First-principles data

Compound; Space group; System; Method; Remark; Result
LaNiO3; R-3c; -; HSE06; -; spin polarisation near the Fermi level 100 %
monoclinic TlFeS2; C2/m; neutral S vacancy (site 1 of 2), 32-site supercell; r2SCAN+rVV10; -; "spin polarisation near the Fermi level 69.21 %; net spin magnetic moment per cell 26 Bohr magnetons; largest on-site spin moment 3.211 Bohr magnetons"
tetragonal MnCoZn2; P4mm; -; PBEsol; -; spin polarisation near the Fermi level -12.61 %
rhombohedral yttrium nickelate; R-3c; neutral Y vacancy, 40-site supercell; r2SCAN; doubtful; spin polarisation near the Fermi level 72.54 %
tetragonal Ca2MgAg4Al3; P-4m2; Ti incorporated on the Ca sublattice, 25% Ti-doped; MS-PBEl; doubtful: the run may have ended in a false, metastable or unconverged electronic or spin state; "spin polarisation near the Fermi level -0.15 %; net spin magnetic moment per cell 0.137 Bohr magnetons; largest on-site spin moment 0.139 Bohr magnetons"
hexagonal Zr2Co12P7; P-6; -; r2SCAN; doubtful: the average over energy may be far from the value at the Fermi level itself, and can even change the other way; spin polarisation near the Fermi level 14.78 %
orthorhombic Mo3VSe8; Pmm2; neutral Se vacancy (site 2 of 4), 24-site supercell; HSE06; -; "spin polarisation near the Fermi level -34.98 %; net spin magnetic moment per cell 1.997 Bohr magnetons; largest on-site spin moment 1.568 Bohr magnetons"
FePt5; P-62m; (10-10) surface, 4.1 Å film; HSE03; doubtful; spin polarisation near the Fermi level -36.46 %
tetragonal Ba2Cu2CoO2S2; I4/mmm; neutral He in an interstitial position, 36-site supercell; r2SCAN+rVV10; doubtful; "spin polarisation near the Fermi level -33.73 %; net spin magnetic moment per cell 10.84 Bohr magnetons"
triclinic PVS4; P-1; neutral vanadium vacancy, 36-site supercell; r2SCAN+D3(BJ); doubtful: the cells may be in different spin or electronic states, so their differences needn't come from the stated change; "spin polarisation near the Fermi level 15.93 %; net spin magnetic moment per cell 2.881 Bohr magnetons; largest on-site spin moment 0.984 Bohr magnetons"
MoCoGe; -; (001)-oriented film, film thickness ~14 Å, plane indexed on the ordered lattice, Ta replacing the outermost Mo atoms; r2SCAN; doubtful; "spin polarisation near the Fermi level 4.90 %; largest on-site spin moment 1.615 Bohr magnetons"
(11-20) rhombohedral Co3Cu5 surface; R-3m; 6.2-Å-thick slab; r2SCAN; doubtful; spin polarisation near the Fermi level -44.01 %
(110) tetragonal Fe2CoPtNi2 surface; P4mm; 5.5-Å-thick slab; PBEsol; doubtful; spin polarisation near the Fermi level -45.48 %
rhombohedral InCoF6; R-3; neutral In self-interstitial, 32-site supercell; r2SCAN+rVV10; -; "spin polarisation near the Fermi level -100 %; net spin magnetic moment per cell 13 Bohr magnetons; largest on-site spin moment 2.989 Bohr magnetons"
monoclinic Co3Ag2Cu3; Cm; neutral Co vacancy (next to 2 Ag, 4 Co and 6 Cu), 24-site supercell; HSE06; doubtful: the cells may be in different spin or electronic states, so their differences needn't come from the stated change; "spin polarisation near the Fermi level -19.67 %; net spin magnetic moment per cell 15.53 Bohr magnetons; largest on-site spin moment 2.062 Bohr magnetons"
cubic Fe2AlGe; Pm-3m; Ga incorporated on the Ge sublattice (site 1 of 2), sublattice concentration 1/8; r2SCAN; doubtful; "spin polarisation near the Fermi level -24.51 %; net spin magnetic moment per cell 3.998 Bohr magnetons; largest on-site spin moment 1.213 Bohr magnetons"
(100) monoclinic FePt3Ga surface; C2/c; 6.5-Å-thick slab; r2SCAN; doubtful; spin polarisation near the Fermi level -12.60 %
(110) L21 ZrCo2Al surface; -; 6.4-Å-thick slab; HSE12s; -; "spin polarisation near the Fermi level -6.79 %; largest on-site spin moment 1.798 Bohr magnetons"
trigonal TaNbW2Co12; P3m1; neutral W vacancy (site 1 of 2), 48-site supercell; r2SCAN; -; "spin polarisation near the Fermi level -42.89 %; largest on-site spin moment 1.371 Bohr magnetons"
cubic Sr2TiRuO6; Fm-3m; -; r2SCAN; -; "spin polarisation near the Fermi level -98.41 %; largest on-site spin moment 1.248 Bohr magnetons"
tetragonal TaVPd6; P4/mmm; Ti incorporated on the vanadium sublattice, sublattice concentration 1/4; r2SCAN; doubtful: the average over energy may be far from the value at the Fermi level itself, and can even change the other way; spin polarisation near the Fermi level 64.83 %
Hf3CrAl2C2; P3m1; neutral Al vacancy (12-fold site), 32-atom cell; r2SCAN; doubtful; "spin polarisation near the Fermi level -4.90 %; net spin magnetic moment per cell 6.747 Bohr magnetons"
(010) orthorhombic MnCoB2 surface; Pmc21; 4.0-Å-thick slab; PBEsol; doubtful; spin polarisation near the Fermi level -21.44 %
(100) tetragonal Np2Pd2In surface; P4/mbm; 3.8-Å-thick slab; LDA; not the ground state; "spin polarisation near the Fermi level 83.70 %; largest on-site spin moment 3.582 Bohr magnetons"